First-principles data

Task: estimate the r2SCAN result for As5Te4 in P-3m1, no. 164.
Answer: root-mean-square band velocity at EF 9.68 10⁵ m/s, a-axis plasma energy ħω_p 6.60 eV, ωp,b 6.60 eV and Drude plasma frequency for E ∥ c 5.24 eV

Task: estimate the HSEsol result for BaYHfN3 in C2/c, no. 15.
Answer: high-frequency relative permittivity 6.42, lowest optical phonon frequency at Γ 59 cm-1 and highest zone-centre vibrational frequency including the LO shift 786 cm-1